Calculated properties

DFT (LDA) run on Cu2RhAl3 (P4/mmm), on the lattice of Ru2RhAl3 finished: N(E) within ~0.2 eV of EF = 0.331 states/eV per atom
DFT-PBEsol run on strontium aluminum niobate (Sr2AlNbO6) (P4/mmm), uniaxially strained by +2% along [001], zero transverse strain finished: strain energy per atom = 3.867 meV/atom, σ (uniaxial, tension positive) = 5.165 GPa
PBEsol+D3(BJ) run on magnesium silicide (Mg2Si) (Fm-3m), [111] axis strained uniaxially by +1.6% finished: wavenumber of the lowest-lying optical phonon at the Brillouin zone centre (negative if imaginary) = 279.2 cm-1
DFT-PBEsol run on ordered Ba0.5Sr0.5PbSe2 (P2/m) finished: harmonic mean of the directional hole effective masses = 0.318 m_0, G_VRH = 25.66 GPa, Hill Young's modulus EH = 65.28 GPa, polycrystalline Poisson's ratio ν (Hill average) = 0.272, speed of sound (longitudinal, polycrystalline) = 3.555 km/s
DFT-PBEsol run on MgSiO3 (Pbca), +1.5% shear strain between [010] and [001] finished: strain energy per atom = 0.561 meV/atom, tangential stress = 1.147 GPa
DFT-PBEsol run on PtPdSi2 (P4mm) finished: N(E) within ~0.2 eV of EF = 0.188 states/eV per atom, mean Fermi velocity ⟨vF⟩ = 7.388 10⁵ m/s
hybrid DFT (HSE06) run on YSc2Pb4 (Immm) finished: N(E) within ~0.2 eV of EF = 0.431 states/eV per atom
r2SCAN+rVV10 run on Ir3Si2 (P-3m1), -2% biaxial strain in the (0001) plane finished: N(E) within ~0.2 eV of EF = 0.195 states/eV per atom